r2SCAN+rVV10 gives the reaction C4H10O3P* + H* → BuPO3H2 at a full inhibitor layer of butylphosphonic acid (bound by BuPO3H2 + OH* → PC4H10O3* + H2O; 3.4 per nm²) on non-crystalline SiO2 with 4.1 surface OH groups per square nanometer (A = 1.45 nm² per cell) (remark: one patch of a glass that a learned potential made; the slab has a lower form) a d_TS(H–O) of the bond formed in the reaction of 1.01 Å, a d_TS(O–Si) of the bond formed in the reaction of 2.12 Å, a d_TS(O–H) of the bond cleaved in the reaction of 1.64 Å, a d_TS(O–Si) of the bond cleaved in the reaction of 1.74 Å, a lower bound on the imaginary frequency of the transition state of 209 cm^-1 and a ΔE_ZPE‡ of -0.03 eV.